Computed values

- AlNbAs2Br2, sheet, +0.8% biaxial strain in its plane: DFT (PBE) (remark: doubtful) ionization potential 5.55 eV
- hexagonal WMoSe4 [No. 187], -1% biaxial strain in the (0001) plane: GFN1-xTB (tight binding) (remark: doubtful: it relaxed to a cell whose proportions differ from the given one's by over 8%; without LO-TO splitting) highest zone-center phonon frequency 309 cm⁻¹